Calculated properties

product complex (PC) for the ligand exchange RhHCl2(g) + AlH3(g) → RhH2Cl(g) + AlH2Cl(g), in the S = 1 spin state
functional: PBE0-D3(BJ)//ωB97X-D3(BJ)
remark: not checked against measurements
enthalpy at 298 K relative to the separated reactants: -226.3 kJ/mol

cubic Al8SbAs7 (F-43m), Ru_i defect, ordered alloy
functional: HSE06
remark: a lower state may be missing; less sure for a partly filled d or f shell; this method missed its lab check
transition level above valence band (+2/+1): 0.31 eV
transition level below conduction band (+2/+1): 1.35 eV
transition level above valence band (+1/0): 0.81 eV
transition level below conduction band (+1/0): 0.85 eV

SiO2 on strain-relaxed Si0.25Ge0.75(001), Ge atom (bonded to 1 Si at 2.50 Å and 2 Ge at 2.54 to 2.56 Å; 0.0 Å from the defect's centre; 0.1 Å into the Si0.25Ge0.75 from the interface) at a Ge dangling bond (backed by two Ge and one Si) (charge -1; 0.1 Å into the Si0.25Ge0.75 from the interface) in a stack
functional: r²SCAN ΔSCF on HSE06 geometries
remark: atoms' shifts narrowly missed their lab check; one small model of the interface; the alloy is an ordered stand-in
core-level Ge 2p binding-energy shift (relative to the mean line inside the Si0.25Ge0.75 without the defect): -1.18 eV

gas-phase dissociation SeH(NiPr2)⁻ (in loosely held pieces) → SeH + NiPr2⁻
functional: ωB97M-V//ωB97X-D3(BJ)
remark: not checked against measurements
dissociation energy at 0 K: 1.79 eV

amorphous Ga2O3, reaction Ga-O + H2S → Ga-SH + H-O of one molecule with one Ga-O bond, at one 1.85 Å bond picked as typical, with the attacked Ga bonded to 5 O, and the leaving O to 2 Ga at an angle of 126° to the bond
functional: r²SCAN+rVV10
remark: this method missed its lab check on reaction energies; a learned potential made the glass; other bonds change too; the search is unsure in glasses with a metal; the attacked bond doesn't fully break
reaction energy (from the free gas and the empty glass, negative if favourable): 0.66 eV

gaseous IrOF3, name: trifluorooxoiridium
functional: binary-encounter-Bethe (BEB) theory on Hartree-Fock orbitals with an ωB97M-V threshold
remark: not checked against measurements
total electron-impact ionization cross section at 12 eV: 0.00315 Å²
total electron-impact ionization cross section at 15 eV: 0.162 Å²

bare non-crystalline Al2O3, Cl atom (in BCl2; bonded to B) of reacted BCl3 (split into BCl2 (on Al and O) and Cl (on Al)), at a coverage of 0.90/nm²
functional: HSE06 ΔSCF on r²SCAN+rVV10 geometries
remark: its lab check passed, but had no case like this; one small patch, and a learned potential made the glass; other products may be lower
core-level Cl 2p3/2 binding energy (from the vacuum level of the adsorbate-free surface, calibrated to one measured line): 205.20 eV

Si0.5Ge0.5(100)-(2×1), with one H on each dimer atom, then modified (added HF: 1.6 per nm²), recoil ejection of H from the surface, kick along the outward normal to the H atom, which has 1 H-Ge bond to the surface and is outermost, 1.22 nm² cell at 0 K
functional: r²SCAN molecular dynamics
remark: not checked against measurements
outward kinetic energy left to the H once it has escaped (estimated after a recoil of 3.326 eV): 0.09 eV
outward kinetic energy left to the H once it has escaped (estimated after a recoil of 4.741 eV): 1.53 eV

the reaction TiCl4* → TiCl3* + Cl* on Si-terminated C54-TiSi2(111) precovered with 8.8 CH3 per nm², 1.36 nm² cell
functional: r²SCAN+rVV10//rev-vdW-DF2
remark: the same calculation in rev-vdW-DF2 missed its lab check on clean surfaces' barriers; the surface itself rearranges; may include a further rebuilding of the surface; it binds differently on the clean surface
energy of the transition state less that on the clean surface, both relative to the gas: 1.39 eV

orthorhombic Sb2Se3 (Pnma), B on Se's site, on the 4c site with 5 Sb neighbours at a mean 3.00 Å
functional: DD-RSH-CAM
remark: a lower state may be missing
highest stable charge: 5 e

a-InGaZnO4 terminated by OH at an areal density of 6.9 nm⁻², band of the Ga-O stretch of OH bonded to Ga (one mode per cell) at the reacting site after the step O-SiH3* + H2O → O-SiH2(OH)* + H2 (earlier: SiH3(NiPr2) binds at O-H and loses NiPr2 as HNiPr2), cell area 1.2 nm²
functional: rev-vdW-DF2
remark: not checked against measurements; one small patch, and a learned potential made the glass; the product may have lower forms
infrared intensity (per cell, field normal to the surface): 11 km/mol

shorted metal-ferroelectric-metal structure of Pca2_1 Hf0.5Zr0.5O2(111) with Ru(0001) as top and bottom electrodes, 6 cation planes thick, ordered alloy, hcp Ru strained to fit the film, abrupt single-domain model, polarization counted from cubic fluorite, with Ta in place of the metal of the electrode's first plane at its top interface, at the bottom electrode
functional: PBEsol on r²SCAN+rVV10 geometries
remark: the same calculation in r2SCAN+rVV10 missed its lab check; an electrode reconstructed; includes any change in the interface's bonding
change in the electron barrier on polarization switching (pointing away from the electrode minus toward it): -0.25 eV

non-crystalline In–Ga–Zn oxide with [In]:[Ga]:[Zn] = 3:1:1, In atom (bonded to 6 O; 3.48 Å from the defect) at an O vacancy (charge +2; the missing O was bonded to 3 In and 1 Zn; nearest metals In at 2.5 Å, In at 2.6 Å, Zn at 2.7 Å, In at 2.9 Å and In at 3.4 Å)
functional: HSE06 on r²SCAN geometries
remark: such values missed their lab check, which had only other elements; a learned potential made the glass; the sign means little, as η is near 1
quadrupole coupling C_Q of ¹¹⁵In: -154 MHz

monoclinic ZrO2 (P21/c), Cd on Zr's site, charge -1, spin 1/2, about C1 symmetry, nucleus: O with 3 Zr at 2.14 to 2.24 Å and 1 Cd at 2.34 Å, 2.68 Å from the atom with the most spin
functional: PBEsol on HSE06 geometries
remark: this charge is never the stable one
isotropic ¹⁷O hyperfine coupling a: -2.73 MHz
axial ¹⁷O hyperfine coupling b (A∥ = a + 2b): -6.15 MHz
quadrupole coupling eQVzz/h of ¹⁷O: -1.06 MHz
net spin on the atom (in its Voronoi cell): 0.038 electrons

initially clean Nb(110) after adsorption of 13.0 F atoms per nm², 0.92 nm² surface cell
functional: rev-vdW-DF2//r²SCAN+rVV10
remark: r2SCAN+rVV10 missed its lab check on level shifts
work function: 5.13 eV
change in work function from the unmodified surface: 0.41 eV

gas-phase proton-transfer reaction IrH(CO)4 + HI → IrI(CO)4 + H2
functional: r²SCAN-D4 on a saddle from the learned potential OrbMol-v2
remark: not checked against measurements; DFT didn't confirm this saddle
transition-state electronic energy relative to the separated reactants (singlet path): 127.5 kJ/mol